Simulation summary

Cs2InGaSe4 (space group C2) by DFT (r2SCAN) => mass density 4.325 g/cm^3, ⟨d$_{NN}$⟩ 2.790 Å, lattice parameter a 7.960 Å, length of lattice vector b 12.60 Å, length of lattice vector c 6.433 Å, interaxial angle β in the conventional cell 114.2 deg
Al$_{4}$Ir (space group R$\bar{3}$m) by hybrid DFT (HSE06) => atomic volume 15 Å³ per atom
ordered YRh$_{2}$Al$_{0.5}$Ga$_{1.5}$ (space group Amm2) by DFT-PBEsol => wavenumber of the lowest-lying optical phonon at the Brillouin zone centre (negative if imaginary) 63.77 cm⁻¹
Li$_{2}$Te (space group P4/nmm) by SCAN => calculated minimum vertical band gap 2.943 eV